Calculations on Y₃SbTe₂ (P3̄m1) with PET-OMat-S (machine-learned potential) yield a ΔHf of -1.3 eV atom⁻¹.